First-principles data

the reaction Ir(acac)(CO)2* → Ir(acac)(CO)* + CO* on Ir(211) precovered with 4.4 Al per nm², 1.82 nm² cell, acac: acetylacetonate; harmonic transition-state theory on RPBE//rev-vdW-DF2 (remark: only an estimate, as no saddle converged; may be too fast, as any rise to the separated fragments isn't counted); log10 of the reactive sticking probability at 300 °C -2.5
H-terminated Si(111) (one H per surface Si atom), etch step (*Si)2SiI2 → the surface without it + SiI2(g) (SiI2 leaving; once the site has reacted with 1 HI), periodic slab with a lateral area of 1.15 nm²; RPBE//r²SCAN+rVV10 (remark: r2SCAN+rVV10 missed its lab check on desorption); ΔE for the reaction giving separated products 1.35 eV
zinc-blende GaSb (space group F-43m), vacancy of Ga next to interstitial H, in its lowest form at each charge; DFT-HSE06 (remark: not checked against measurements); relaxation volume (charge state -2, electron reservoir at the VBM) -12.1 Å³; ΔV_rel (q = -2, EF = EC) -61.0 Å³; rate of change of the formation energy with equibiaxial tensile strain in (001), charge -2, Fermi level at the top of the valence band 47 meV/%; strain sensitivity of the defect formation energy under [110] uniaxial tensile stress, signed minimum over orientations (q = -2, Fermi level at VBM) 19 meV/%; upper limit over orientations of the formation energy vs. tensile strain slope, uniaxial stress along [110], charge -2, Fermi energy at the valence band edge 27 meV/%
single Cr adatom at a type-A step edge (square microfacet) of Au(111); transition-state theory on r²SCAN+rVV10 (remark: this method missed its lab check on barriers); step-edge diffusion hop rate per path along the lower side of the step at 25 °C 190000 s⁻¹; step-edge diffusion hop rate per path along the lower side of the step at 100 °C 5.8e+06 s⁻¹; step-edge diffusion hop rate per path along the lower side of the step at 250 °C 2.8e+08 s⁻¹; step-edge diffusion hop rate per path along the lower side of the step at 400 °C 2.4e+09 s⁻¹
gaseous Ru(CO)4(NMe3), name: tetracarbonyl(trimethylamine)ruthenium; binary-encounter-Bethe (BEB) theory on G0W0 levels//ωB97X-D3(BJ) (remark: not checked against measurements); total ionization cross section at an incident electron energy of 8 eV 0.134 Å²; total ionization cross section at an incident electron energy of 10 eV 0.989 Å²; total ionization cross section at an incident electron energy of 12 eV 2.12 Å²; total ionization cross section at an incident electron energy of 15 eV 3.97 Å²; total ionization cross section at an incident electron energy of 20 eV 9.78 Å²; total ionization cross section at an incident electron energy of 30 eV 19.0 Å²
the aqueous cleavage of the Y-O bond of Y(OH)F(H2O)-OY(OH)2(H2O) (a cluster model of Y2O3) by F⁻, 3 further explicit waters, etchant at 1 mol/L, a path on which the metal first binds the new group; ωB97M-V/SMD//B3LYP-D4 (remark: this method missed its lab check; includes the metal's uptake of water; the metal may hold too few waters; forms with a further bridge, which can be much lower, were left out); electronic energy of the reactant complex relative to the isolated reactants -149.8 kJ/mol; ΔE_elec of TS1 (Y-F formation) vs. separated reactants -136.0 kJ/mol; ΔE(TS2, Y–O cleavage + H transfer) vs. separated reactants -119.1 kJ/mol
CCC(a) → C2(a) + C(a), RuAl(110), Al/Ru termination; harmonic transition-state theory on RPBE//rev-vdW-DF2; decadic logarithm of the forward rate coefficient in s⁻¹ at 200 °C 2.6; decadic logarithm of the forward rate coefficient in s⁻¹ at 300 °C 4.4; decadic logarithm of the forward rate coefficient in s⁻¹ at 400 °C 5.7; log10(k_rev/s⁻¹) at 300 °C, per site at unit coverages 2.1
In2O3 in the amorphous phase, In atom (bonded to 5 O; 3.92 Å from the defect) at interstitial H (charge -1; as a hydroxyl; nearest metals In at 2.7 Å, In at 2.8 Å, In at 2.9 Å, In at 3.2 Å and In at 3.7 Å); LAK on r²SCAN geometries (remark: such values missed their lab check, which had only other elements; a learned potential made the glass; metals trap two of the electrons, and in HSE06 such forms are almost never as stable as charge +1); ¹¹⁵In nuclear quadrupole coupling constant (C_Q) -141 MHz
monoclinic gallium(III) oxide, calcium–iron defect pair (Ca_{Ga}–Fe_{Ga}), charge +1, spin 3/2, on the Ga site with 6 O at a mean 2.00 Å and the Ga site with 6 O at a mean 2.00 Å, about C1 symmetry, nucleus: Ca with 6 O at 2.14 to 2.35 Å, part of the defect, 3.13 Å from the atom with the most spin; PBEsol on HSE06 geometries (remark: the ground state is unsure; the isotropic part lacks core polarization); ⁴³Ca Fermi-contact hyperfine constant -2.13 MHz; anisotropic ⁴³Ca hyperfine constant b (A∥ = a + 2b) -0.73 MHz
amorphous Ga-Zn-O with Ga:Zn = 1:2, O atom (bonded to 2 Ga and 1 Zn; 3.56 Å from the defect) at an O vacancy with one H 3.8 Å away (charge -1; as H on metal; the missing O was bonded to 2 Ga and 1 Zn; the metals nearest to the vacant site are Zn at 1.7 Å, Ga at 1.8 Å, Zn at 2.1 Å, Zn at 2.4 Å and Zn at 2.8 Å); LAK on r²SCAN geometries (remark: such values missed their lab check; a learned potential made the glass; metals trap two of the electrons, and in HSE06 such forms are almost never as stable as charge +1); ¹⁷O quadrupolar coupling constant C_Q 3.20 MHz
reactant complex of the gas-phase protolysis TaH2Cp2F + HF → TaHCp2F2 + H2, singlet spin state; ωB97X-D3(BJ); Ta-H bond length (bond that breaks during the reaction) 1.76 Å; Mayer bond order (MBO) of the Ta–H bond cleaved during the reaction 0.92; H-F bond length (bond that breaks during the reaction) 0.96 Å; Mayer bond order (MBO) of the H–F bond cleaved during the reaction 0.86; Ta–F separation for the bond created by the reaction 3.86 Å; Mayer bond index of the Ta-F bond that the reaction creates 0.04
AlAs(110), otherwise clean, reaction Cl* + H* → HCl(g) (recombinative desorption) at two top atoms that face each other across a trough (Al-Cl and As-H), periodic cell with a 1.36 nm² cross section; r²SCAN+rVV10; μ_after − μ_before for the surface in this step (per cell, outward component, without any gaseous product) 0.17 e Å
an extra Rh atom in amorphous SiOₓ with x = 1.5, charge -1, mean over cells' lowest sites; DFT-r2SCAN (remark: the glass is a bond-switching model); total spin magnetic moment 0.0 μB
NbC (space group Fm-3m), In migration by the interstitial mechanism; DFT-r2SCAN; QTAIM charge of In in the ground-state configuration -0.16 e; local magnetic moment on In in the most stable configuration 0 μB; relaxation volume Ω_rel of the lowest-energy state 25.1 Å³; shortest In-C distance in the lowest-energy state 2.16 Å; shortest In-Nb distance in the lowest-energy state 2.51 Å
cubic boron nitride, cobalt dopant on a boron site (Co_{B}), charge q = 0, 2S = 2; r²SCAN + T-matrix and Boltzmann transport (remark: this method missed its lab check; leaves out scattering by the defect's spin or reorientation; rough, as its electronic state depends on the k-points; the force constants are rough); 300 K lattice thermal conductivity at a defect density of 1E17 cm-3 810 W m⁻¹ K⁻¹; κ_lat(300 K) at a defect concentration of 1×10¹⁸ cm⁻³ 777 W m⁻¹ K⁻¹; κ_lat(300 K) at a defect concentration of 1×10¹⁹ cm⁻³ 611 W m⁻¹ K⁻¹; κ_latt(300 K) at a defect concentration of 1×10²⁰ cm⁻³ 286 W m⁻¹ K⁻¹
(Al, Nb) co-doped BaTiO3 perovskite (1 Al and 1 Nb on Ti sites per 8 f.u.), Cm symmetry, lowest in energy of the configurations tested, zero-stress cell, axes apc ≤ bpc ≤ cpc, single domain at constant strain and 0 K; DFT (LDA) (remark: the same calculation in r2SCAN+rVV10 missed its lab check; the cell is polar, so this may be a frozen ferroelectric's response); lowest principal static dielectric constant 71.5; middle principal value of the diagonalised static permittivity tensor 104; largest eigenvalue of the static dielectric tensor 109
bare GaN(10-10), ordered monolayer of the sulfonic acid C6H6O3S (R-SO3H → RSO3* + H*, R = phenyl, H* on a surface anion), 3.04 molecules per nm², 1 per cell; r²SCAN+rVV10 on rev-vdW-DF2 geometries (remark: not checked against measurements); grafting energy per molecule from the vapour onto the ungrafted surface (favourable when negative) -4.38 eV
polar orthorhombic (Pca21) HfO2 with Y on 6.25% of the cation sites and compensating vacancies on 1.56% of the O sites, clamped to the polar phase's (111) plane at -1% biaxial strain, in its own lowest orientation, one quasi-random Hf30Y2O63 cell; HSE06 on r²SCAN+rVV10 geometries (remark: not checked against measurements); calculated VBM–CBM gap (counting any defect levels) 4.91 eV
an O vacancy near the interface of SiO2 on relaxed Si0.25Ge0.75(001), 1.4 Å into the amorphous SiO2 from interface 1, total charge 0, reaction: Si-Si + H2 → Si-H + H-Si; r²SCAN+rVV10 (remark: one path at one site in one model; the products have a lower arrangement; not checked against measurements); activation energy of the reverse reaction 1.81 eV
gas-phase protolysis Ir(acac)3 + HI → Ir(acac)2I + Hacac, Hacac: acetylacetone (enol), acac: acetylacetonate; ωB97X-D3(BJ); entropy change from separated reactants to the transition state on the singlet potential energy surface at 298 K and 1 bar -140.7 J/(mol K); zero-point energy correction to the activation enthalpy from separated reactants (singlet pathway) 13.6 kJ/mol
β-silicon nitride, phosphorus–oxygen defect pair (P_{Si}–O_{i}), N↑ − N↓ equivalent to 1 μB at q = -2 and 0 μB at q = -3, higher-lying local minimum at q = -2; DD-r²SCAN (remark: it has rearranged away from the named sites; one charge is never the lowest (negative U); such values missed their lab check); reorganization energy in charge state -2, from the optimized geometry of charge state -3 1.22 eV; HR factor, q = -2, starting at the q = -3 geometry 21; 1D effective phonon energy ħΩ, charge -2, -2/-3 CCD 53 meV; reorganization energy in charge state -3, from the optimized geometry of charge state -2 1.48 eV; HR factor, q = -3, starting at the q = -2 geometry 24; 1D effective phonon energy ħΩ, charge -3, -2/-3 CCD 57 meV
amorphous indium gallium zinc oxide (In:Ga:Zn = 2:3:1 in atomic ratio) with interstitial fluorine, averaged over sites; HISS (remark: a learned potential made the glass; not checked against measurements; a lower hop is often missed; one hop doesn't show how mobile it is); lowest energy barrier for one F jump between sites at charge state -1 1.12 eV
HfO2(-111) (monoclinic, clean surface), band of the Hf-F stretch of F bonded to Hf and Mo (mixed with the Mo-F stretch of F bonded to Hf and Mo; the 2nd highest in wavenumber of 3 such; one mode per cell) at the reacting site after the step MoF6 → MoF5* + F*, lateral cell size 1.3 nm²; DFT-PBEsol (remark: such values missed their lab check in r2SCAN+rVV10; other bonds also changed, which the equation doesn't show; the product may have lower forms); harmonic wavenumber 452 cm⁻¹
MoBr4* → MoBr3* + Br* on the Si-terminated (10-11) surface of hexagonal MoSi2; harmonic transition-state theory on optB88-vdW//rev-vdW-DF2 (remark: the same calculation in rev-vdW-DF2 missed its lab check on barriers; the surface itself rearranges; it probably has a faster way to split); decadic logarithm of the forward rate coefficient in s⁻¹ at 200 °C 11.5; decadic logarithm of the forward rate coefficient in s⁻¹ at 300 °C 11.7; decadic logarithm of the forward rate coefficient in s⁻¹ at 400 °C 11.8; log10(k_rev/s⁻¹) at 300 °C, per site at unit coverages 6.2; log10 of the reactive sticking probability at 300 °C 0.0